When a Si atom (bonded to 3 Si at 2.33 to 2.38 Å and 1 Al at 2.41 Å; bonded to the added Al; 1.9 Å into the Si from the interface) at a Si dangling bond (backed by three Si, a model of the Pb1 centre) with Al in place of the Si (charge 0; 0.8 Å into the Si from the interface) in a stack of SiO2 on Si(001) is calculated with PBEsol ΔSCF on HSE06 geometries (remark: atoms' shifts narrowly missed their lab check; one small model of the interface; the frozen core made Si's shifts 12% too large in test molecules), the Si 2p binding energy shift with respect to the same atom without the defect is -0.31 eV, the Si 2p chemical shift due to initial-state effects, relative to the same atom in the defect-free system is -0.27 eV and the final-state relaxation contribution to the Si 2p BE shift vs. the same atom with no defect is -0.04 eV.

We ran HSE06 ΔSCF on a Si atom (bonded to 1 O at 1.70 Å and 2 Si at 2.42 to 2.43 Å; 0.0 Å from the defect's centre; 0.1 Å into the Si from the Si/SiO2 interface at the channel's lower face) at a Si dangling bond (backed by two Si and one O) (charge -1; 0.1 Å into the Si from the Si/SiO2 interface at the channel's lower face) in a stack of Hf0.5Zr0.5O2 on Si(001) with an interfacial SiO2 layer (remark: atoms' shifts narrowly missed their lab check; one small model of the interface; the frozen core made Si's shifts 12% too large in test molecules) and found that its Si 2p binding energy shift with respect to the same atom without the defect is -1.63 eV.

When Al-site Si adjacent to Al-site Si (Si_Al–Si_Al) in zinc blende aluminum arsenide (space group No. 216) (charge 0, atom: Si with 3 As at 2.40 Å and 3 Al at 2.94 to 2.96 Å, part of the defect) is calculated with HSE06 ΔSCF on r2SCAN geometries (remark: such values missed their lab check; one k-point can split like atoms by about 0.3 eV; the frozen core may make Si's shifts 10 to 20% too large), the Si 2p core-level binding energy shift relative to substitutional Si on the Al site in charge state +1 is -1.65 eV.

We ran HSE06 ΔSCF on a Si atom (bonded to 2 O at 1.68 to 1.69 Å, 1 N at 1.71 Å and 1 Si at 2.36 Å; 1.4 Å from the defect's centre; 0.3 Å into the amorphous SiO2 from the interface) at an O vacancy (charge -2; 0.4 Å into the amorphous SiO2 from the interface) in a stack of layer of SiO2 on top of Si3N4 (remark: atoms' shifts narrowly missed their lab check; one small model of the interface; the carrier is trapped on other atoms nearby; the frozen core made Si's shifts 12% too large in test molecules; includes this model's interface dipole) and found that its Si 2p binding energy shift relative to the average inside the defect-free amorphous Si3N4 is -1.88 eV.

When a Si atom (bonded to 3 O at 1.62 to 1.65 Å and 1 Si at 2.39 Å; 1.3 Å from the defect's centre; 3.8 Å into the amorphous SiO2 from the interface) at an O vacancy (charge 0; 3.2 Å into the amorphous SiO2 from the interface) in a stack of amorphous SiO2 on amorphous InGaZnO4 is calculated with HSE06 ΔSCF (remark: atoms' shifts narrowly missed their lab check; one small model of the interface; the frozen core made Si's shifts 12% too large in test molecules), the Si 2p binding energy shift with respect to the same atom without the defect is -0.69 eV.

When a Si atom (bonded to 3 O at 1.60 to 1.80 Å and 1 Hf at 3.02 Å; 1.2 Å from the defect's centre; 0.3 Å into the amorphous HfO2 from the SiO2/HfO2 interface nearest the channel's upper face) at an O vacancy (charge 0; 0.1 Å into the amorphous SiO2 from the SiO2/HfO2 interface nearest the channel's upper face) in a stack of HfO2 on Si(001) with an interfacial SiO2 layer is calculated with r2SCAN ΔSCF on HSE06 geometries (remark: atoms' shifts narrowly missed their lab check; one small model of the interface; a final state kept from drawing electrons into an empty level; the frozen core made Si's shifts 12% too large in test molecules; includes this model's interface dipole), the Si 2p BE shift (zero at the mean line inside defect-free Si) is 2.16 eV.

When a Si atom (bonded to 3 O at 1.61 to 1.81 Å and 1 Si at 2.59 Å; 2.2 Å from the defect's centre; 2.0 Å into the amorphous SiO2 from the interface at the Si face (0001) of 4H-SiC) at an O vacancy with added 2 H (charge +2; 1.2 Å into the amorphous SiO2 from the interface at the Si face (0001) of 4H-SiC) in a stack of SiO2 on the polar faces of 4H-SiC is calculated with HSE06 ΔSCF (remark: atoms' shifts narrowly missed their lab check; one small model of the interface; the passivant doesn't stay bonded at the defect; the frozen core made Si's shifts 12% too large in test molecules), the Si 2p binding energy shift with respect to the same atom without the defect is 0.79 eV.

When a Si atom (bonded to 3 Si at 2.35 Å and 1 Ge at 2.39 Å; 2.4 Å from the defect's centre; 7.6 Å into the Si0.75Ge0.25 from the other interface) at interstitial H (charge -1; 7.8 Å into the Si0.75Ge0.25 from the interface) in a stack of pseudomorphic Si0.75Ge0.25/Si(001) is calculated with r2SCAN ΔSCF on HSE06 geometries (remark: atoms' shifts narrowly missed their lab check; one small model of the interface; the frozen core made Si's shifts 12% too large in test molecules), the Si 2p binding energy shift with respect to the same atom without the defect is -0.33 eV.

When a Si atom (bonded to 3 O at 1.62 to 1.66 Å and 1 Si at 2.47 Å; 1.3 Å from the defect's centre; 5.6 Å into the amorphous SiO2 from the interface) at an O vacancy (charge 0; 5.6 Å into the amorphous SiO2 from the interface) in a stack of SiO2 on Si0.5Ge0.5(001) pseudomorphic to Si is calculated with r2SCAN ΔSCF on HSE06 geometries (remark: atoms' shifts narrowly missed their lab check; one small model of the interface; the alloy is an ordered stand-in; the frozen core made Si's shifts 12% too large in test molecules), the Si 2p binding energy shift with respect to the same atom without the defect is -0.62 eV.

When a Si atom (bonded to 3 Si at 2.33 to 2.35 Å and 1 Ge at 2.39 Å; 3.2 Å from the defect's centre; 6.3 Å into the Si0.5Ge0.5 from the interface) at interstitial H (charge +1; 8.3 Å into the Si0.5Ge0.5 from the interface) in a stack of pseudomorphic Si0.5Ge0.5/Si(001) is calculated with r2SCAN ΔSCF on HSE06 geometries (remark: atoms' shifts narrowly missed their lab check; one small model of the interface; the frozen core made Si's shifts 12% too large in test molecules), the Si 2p binding energy shift with respect to the same atom without the defect is 0.33 eV.

We ran r2SCAN ΔSCF on HSE06 geometries on a Si atom (bonded to 1 H at 1.51 Å, 1 O at 1.66 Å and 2 Si at 2.32 to 2.35 Å; bonded to the added H; 1.1 Å into the Si from the interface) at a regular Si-Si bond with added 2 H (charge +2; 0.6 Å into the Si from the interface) in a stack of Si4O5N2 on Si(001) (remark: atoms' shifts narrowly missed their lab check; one small model of the interface; the frozen core made Si's shifts 12% too large in test molecules) and found that its Si 2p BE shift (zero at the mean line inside defect-free Si) is 2.02 eV.

We ran HSE06 ΔSCF on r2SCAN geometries on Ga-site Si adjacent to Ga-site Mg (Si_Ga–Mg_Ga) in β-gallium oxide (charge 0, on the Ga site with 6 O at 1.94 to 2.07 Å and the Ga site with 4 O at 1.84 to 1.87 Å, atom: Si with 4 O at 1.63 to 1.67 Å, part of the defect) (remark: such values missed their lab check; the frozen core may make Si's shifts 10 to 20% too large) and found that its Si 2p core-level binding energy shift relative to substitutional Si on the Ga site in charge state +1 is -0.40 eV.

We ran HSE06 ΔSCF on r2SCAN geometries on Hf-site Ta adjacent to Hf-site Si (Ta_Hf–Si_Hf) in HZO (HfZrO4) (space group No. 7) (polar orthorhombic phase, Hf and Zr in alternate (001) planes, charge -1, atom: Si with 3 O at 1.73 to 1.79 Å, part of the defect) (remark: such values missed their lab check; the frozen core may make Si's shifts 10 to 20% too large) and found that its Si 2p core-level binding energy shift relative to substitutional Si on the Hf site in charge state 0 is -2.95 eV.

We ran PBEsol ΔSCF on HSE06 geometries on a Si atom (bonded to 1 O at 1.65 Å, 2 Si at 2.32 to 2.35 Å and 1 Sb at 2.63 Å; bonded to the added Sb; 0.6 Å into the Si0.75Ge0.25 from the Si0.75Ge0.25/SiO2 interface at the channel's lower face) at a Si dangling bond (backed by two Ge and one Si) with Sb in place of the Si (charge 0; 0.2 Å into the Si0.75Ge0.25 from the Si0.75Ge0.25/SiO2 interface at the channel's lower face) in a stack of HfO2/SiO2 on Si0.75Ge0.25(001) strained to Si (remark: atoms' shifts narrowly missed their lab check; one small model of the interface; the alloy is an ordered stand-in; the frozen core made Si's shifts 12% too large in test molecules) and found that its Si 2p binding energy shift with respect to the same atom without the defect is -0.01 eV, its Si 2p chemical shift due to initial-state effects, relative to the same atom in the defect-free system is 0.07 eV and its final-state relaxation contribution to the Si 2p BE shift vs. the same atom with no defect is -0.08 eV.